Simulation summary

crystal; case; method; isotropic ¹³C hyperfine coupling constant [MHz]; anisotropic ¹³C HFC A_aniso (A∥ = A_iso + 2A_aniso) [MHz]; Voronoi spin population of the atom [electrons]
3C-SiC; magnesium substitutional on silicon, 3C polytype, charge 0, spin 1, about C3v symmetry, nucleus: C with 3 Si at 1.84 to 1.86 Å and 1 Mg at 2.14 Å, with the most spin, mean of 3 alike; DD-PBE0 on HSE06 geometries; 16.4; 19.3; 0.406